hybrid DFT (HSE06) predicts that Co4ZrTaSi4 (Cmmm) (-1.6% biaxial strain in the (001) plane) has a cell volume per atom of 12.4 Å^3/atom.
DFT (PBEsol) gives CaAg2La (Immm) a unit cell dimension a of 5.223 Å, a unit cell dimension b of 5.227 Å, a lattice constant c of 7.400 Å, a volumetric mass density of 6.489 g/cm3, a nearest-neighbor distance averaged over all atoms of 3.197 Å and an average distance d_avg from Ag to the 8 nearest atoms of 3.201 Å.
DFT (r2SCAN) gives Li2RhO2F (P-3m1, no. 164) (remark: without LO-TO splitting) a highest optical phonon frequency at Γ of 594 cm-1.
DFT (PBEsol) predicts that Au (R-3m, no. 166) has a bulk modulus K of 174 GPa. Measurements on Au (fcc, Fm-3m) find a bulk modulus of 180 GPa.